Simulation summary

Ti3GaC in Cmcm; r2SCAN; unit-cell parameter a: 3.133 Å; b-axis lattice constant: 10.67 Å; unit-cell edge length c: 8.402 Å; crystallographic density D_x: 5.327 g/cm^3; mean NN distance: 2.231 Å; mean nearest-neighbour (NN) distance of carbon for a coordination number of 6: 2.118 Å